Task: estimate the PBE+rVV10L result for a Sb_Mo center in ordered W0.5Mo0.5Se2 (P-1, triclinic) (1 in 4) (remark: doubtful).
Answer: total spin moment m_s of the cell 0.955 μ_B

Q: What does HSE06@PBE give for ordered W0.5Mo0.5Te2 (C2/m, monoclinic)?
A: The theoretical lowest direct bandgap is 1.441 eV.